First-principles data

- PPdSr (I4_1md, #109), -1.5% uniaxial strain along [100], other dimensions held: DFT-PBEsol lowest optical-branch frequency at the BZ center (negative for an imaginary mode) 104.5 1/cm
- As6Ga7Sb (I-4m2, #119): PET-MAD-S 1.6+D3(BJ) (machine-learned potential) lowest optical-branch frequency at the BZ center (negative for an imaginary mode) 45.57 1/cm, average lattice thermal conductivity at room temperature 24.15 W/(m K), 300 K lattice thermal conductivity (LTC) transverse to the c axis 27.90 W/(m K), directionally averaged lattice thermal conductivity at room temperature without isotope scattering 24.61 W/(m K)
- RbMgSb (P4/nmm), at 0.5 GPa: DFT-r2SCAN lowest optical-branch frequency at the BZ center (negative for an imaginary mode) 64.76 1/cm, relative permittivity εr (electronic contribution, averaged over directions) 6.523, long-wavelength refractive index n∞ averaged over polarisation directions 2.554
- MgTi2W (P4/mmm, #123): HISS lowest optical-branch frequency at the BZ center (negative for an imaginary mode) 148.8 1/cm
- S7SeSn4 (R3m, #160), at 1.5 GPa: DFT-PBEsol lowest optical-branch frequency at the BZ center (negative for an imaginary mode) 53.54 1/cm, average lattice thermal conductivity at room temperature 6.017 W/(m K), 300 K lattice thermal conductivity (LTC) transverse to the c axis 5.857 W/(m K), lattice thermal conductivity parallel to c (300 K) 6.337 W/(m K), directionally averaged lattice thermal conductivity at room temperature without isotope scattering 6.119 W/(m K)
- As3B3In2Sb2 (Imm2, #44), at 16 GPa: DFT-PBEsol (remark: doubtful: the k-mesh, or the interpolation on it, may be too coarse) lowest optical-branch frequency at the BZ center (negative for an imaginary mode) -67.69 1/cm
- C3NbTaV (P-3m1, #164): DFT-HSE06 lowest optical-branch frequency at the BZ center (negative for an imaginary mode) 71.02 1/cm
- Hf3Si2 (P4/mbm, #127), +1% biaxial strain in the (001) plane: PET-OMat-S (machine-learned potential) lowest optical-branch frequency at the BZ center (negative for an imaginary mode) 97.95 1/cm
- CsRbIn2I6 (Cm): DFT-PBEsol lowest optical-branch frequency at the BZ center (negative for an imaginary mode) 15.13 1/cm, relative permittivity εr (electronic contribution, averaged over directions) 3.534, long-wavelength refractive index n∞ averaged over polarisation directions 1.880
- Cu3Au-type MnNi3, +1.6% biaxial strain in the (001) plane: DFT-PBEsol lowest optical-branch frequency at the BZ center (negative for an imaginary mode) 205.8 1/cm
- GeLi2MoN4 (I-4, #82), +2% biaxial strain in the (001) plane, other dimensions held: DFT-r2SCAN lowest optical-branch frequency at the BZ center (negative for an imaginary mode) 243.5 1/cm
- LaAl2Si2 (P-3m1): PET-OMAD-S (machine-learned potential) lowest optical-branch frequency at the BZ center (negative for an imaginary mode) 123.1 1/cm
- FeGaSi (F-43m, #216), on the lattice of FeGaGe: HSEsol (remark: doubtful: the cells may be in different spin or electronic states, so their differences needn't come from the stated change) lowest optical-branch frequency at the BZ center (negative for an imaginary mode) 227.8 1/cm
- AsBi2PSc4 (P2/m, #10), at 1 GPa: DFT-r2SCAN lowest optical-branch frequency at the BZ center (negative for an imaginary mode) 72.19 1/cm
- Ba3S6Y2 (I4/mmm, #139): DFT-PBEsol lowest optical-branch frequency at the BZ center (negative for an imaginary mode) -26.85 1/cm, relative permittivity εr (electronic contribution, averaged over directions) 5.485, long-wavelength refractive index n∞ averaged over polarisation directions 2.342
- MgNaRbSe2 (I-4m2, #119): PET-OMat-S (machine-learned potential) lowest optical-branch frequency at the BZ center (negative for an imaginary mode) 31.06 1/cm
- Cu2GaZr (Fm-3m, #225): PET-OMat-S (machine-learned potential) lowest optical-branch frequency at the BZ center (negative for an imaginary mode) 136.5 1/cm
- Pb3Sn3Se2Te4 (C2/m): DFT-PBEsol (remark: doubtful: differences from other cells or methods may come from unequal k-meshes, smearings or other settings) lowest optical-branch frequency at the BZ center (negative for an imaginary mode) 20.48 1/cm
- Ba2H2Se (P-3m1, #164), at 4 GPa: r2SCAN+D4 lowest optical-branch frequency at the BZ center (negative for an imaginary mode) 79.67 1/cm, relative permittivity εr (electronic contribution, averaged over directions) 4.322, long-wavelength refractive index n∞ averaged over polarisation directions 2.079, birefringence (ne − no) -0.006
- Ag2BaLaZn2 (P-3m1, #164): DFT-HSE06 lowest optical-branch frequency at the BZ center (negative for an imaginary mode) 49.79 1/cm
- Nb4B2SnGe (P-6m2): DFT-PBEsol lowest optical-branch frequency at the BZ center (negative for an imaginary mode) 90.20 1/cm, basal-plane ρe-ph at room temperature 27.04 μΩ-cm, 300 K lattice-scattering resistivity along c 29.86 μΩ-cm, e-ph coupling constant 0.348, mean free path of electrons at room temperature 6.385 nm
- Hf2S3Se3Zr (P3m1, #156), at 0.5 GPa: MACE-MPA-0+D3(BJ) (machine-learned potential) lowest optical-branch frequency at the BZ center (negative for an imaginary mode) 18.03 1/cm
- Ba2H2Te (P-3m1, #164), at 8 GPa: BLYP lowest optical-branch frequency at the BZ center (negative for an imaginary mode) 79.40 1/cm, relative permittivity εr (electronic contribution, averaged over directions) 5.220, long-wavelength refractive index n∞ averaged over polarisation directions 2.285
- In4NSb3 (Pmm2, #25): DFT-PBEsol lowest optical-branch frequency at the BZ center (negative for an imaginary mode) 32.20 1/cm
- Ca2Mg2SiGe (Pmc21): DFT-PBEsol lowest optical-branch frequency at the BZ center (negative for an imaginary mode) 101.0 1/cm
- AlInP2 (I-42d, #122): HISS+SOC lowest optical-branch frequency at the BZ center (negative for an imaginary mode) 93.06 1/cm
- HgS8Zn7 (P3m1, #156): Stillinger-Weber (force field) lowest optical-branch frequency at the BZ center (negative for an imaginary mode) 25.78 1/cm
- rhodium(III) bromide (C2/m, #12): rVV10 lowest optical-branch frequency at the BZ center (negative for an imaginary mode) 70.91 1/cm
- Al2Mg2S2Se3 (P-3m1, #164), -1.5% uniaxial strain along [1-100]: r2SCAN+D3(BJ) lowest optical-branch frequency at the BZ center (negative for an imaginary mode) 39.18 1/cm
- chalcopyrite MgSiAs2 (I-42d): DFT-r2SCAN lowest optical-branch frequency at the BZ center (negative for an imaginary mode) 85.97 1/cm, average lattice thermal conductivity at room temperature 21.48 W/(m K), 300 K lattice thermal conductivity (LTC) transverse to the c axis 21.36 W/(m K), lattice thermal conductivity parallel to c (300 K) 21.72 W/(m K), directionally averaged lattice thermal conductivity at room temperature without isotope scattering 21.73 W/(m K)
- scandium vanadate (P2/c, #13), -1.6% uniaxial strain along [010]: DFT-PBEsol lowest optical-branch frequency at the BZ center (negative for an imaginary mode) 125.5 1/cm, relative permittivity εr (electronic contribution, averaged over directions) 6.769, long-wavelength refractive index n∞ averaged over polarisation directions 2.602
- AlCu2Pt (I-4m2, #119): EAM (force field) lowest optical-branch frequency at the BZ center (negative for an imaginary mode) 128.6 1/cm